| compound | space group | case | theory | result |
|---|---|---|---|---|
| MgCdP4 | Pc | - | r2SCAN+rVV10 | cell volume per atom 23 Å³/atom |
| hexagonal C2 Cl2 Zr3 | P63mc | - | DFT-r2SCAN | width of the photon-energy range with indefinite permittivity 0.94 eV; chroma √(a*² + b*²) 11; color coordinate L* 61; CIE a* 7; yellowness (b*) 9; plasma energy (minimum over polarisation directions) 0.31 eV |
| Hg2TeF5 | Fmm2 | - | r2SCAN+rVV10 | E_f -1.8 eV atom⁻¹ |
| tetragonal Al1 O1 Y1 | P4/nmm | - | DFT-r2SCAN | plasma energy (minimum over polarisation directions) 0.74 eV; second-largest principal plasma energy ħω_p as a fraction of the largest 1; fraction of incident solar radiation absorbed by a flat surface 29 %; visible light transmittance of a film 10 nm thick 78 %; Q_LSP (−ε′/ε″) at 633 nm 3.39; R(633 nm) 71 % |
| monoclinic As1 Hg1 Sb1 Sn3 | P21/m | - | r2SCAN+rVV10 | shear modulus G 20 GPa; Young's modulus of elasticity 52 GPa |
| Au3NbTe4 | P-43m | temperature: 300 | r2SCAN+rVV10 | largest principal value of the r2SCAN BTE lattice thermal conductivity tensor at 300 K 2.64 W/mK; isotopically pure average lattice thermal conductivity at 300 K (r2SCAN, BTE) 2.65 W/mK; 4-phonon to total scattering rate ratio for heat-carrying modes (phonon BTE, r2SCAN, 300 K) 22.1 %; mean free path above which phonons carry half of the heat at 300 K (Boltzmann transport, r²SCAN) 151.2 nm; κph,a (300 K, r2SCAN BTE) 2.64 W/mK; κL along b at 300 K (r2SCAN, phonon BTE) 2.64 W/mK |
| Ga3AlTeSe3 | P3m1 | - | r2SCAN+D4 | E_f -0.6 eV atom⁻¹ |
| (110) orthorhombic Fe1 O8 Pt2 Ta1 surface | Immm | - | r2SCAN+U | surface energy γ 1.6 J m⁻² |
| orthorhombic In1 N1 S1 Zn1 | Pmn21 | - | r2SCAN+rVV10 | cell volume per atom 17 Å³/atom |
| monoclinic Cr12 O17 S1 | P2/c | - | r2SCAN+U | compression modulus 213 GPa |
| rhombohedral C4 Ti1 V3 | R-3m | - | DFT-r2SCAN | calculated E_gap 0.0 eV |
| orthorhombic Ag1 Cu2 O6 Sr3 | Cmcm | - | r2SCAN+U | calculated lowest direct bandgap 1.00 eV; calculated band gap including spin-orbit coupling 0.97 eV |
| hexagonal As2 Be1 Hf2 | P63/mmc | - | DFT-r2SCAN | magnetization M 0.0 μB/atom |
| monoclinic ordered ZrTe0.25S2.75 | Pm | carriers: holes | DFT-HSE06 | smallest principal hole effective mass (HSE06) 0.13 m₀; assured HSE06 hole DOS effective mass 1.69 m₀; hole Fermi surface complexity factor (HSE06) 10.0; assured valence-band Fermi surface complexity factor Nv*K* from HSE06 10.0; minimum same-k energy spacing between the topmost valence band and the next near the valence band maximum in HSE06 0.81 eV |
| triclinic Ba4 Ge2 Li1 N5 O1 | P-1 | - | DFT-r2SCAN | compression modulus 69 GPa |
| trigonal Cr1 F6 Mo1 | P312 | temperature: 300 | Boltzmann equation in PET-OMat, on a structure that the potential relaxed and DFT didn't | directionally averaged lattice contribution to the thermal conductivity at 300 K (MLFF + BTE) 10.82 W/mK; BTE-calculated κ_latt in the direction of easiest heat flow at 300 K (ML interatomic potential) 14.83 W/mK; Boltzmann-transport lattice thermal conductivity κl along the poorest-conducting direction at 300 K from a machine-learned force field 8.81 W/mK; ratio of maximum to minimum directional lattice thermal conductivity at 300 K from the Boltzmann transport equation with a machine learning interatomic potential 1.68; isotopically pure mean κL at 300 K (MLIP, BTE) 10.94 W/mK; average phonon linewidth-to-frequency ratio at 300 K from the Boltzmann transport equation with a machine-learned interatomic potential 1.55 % |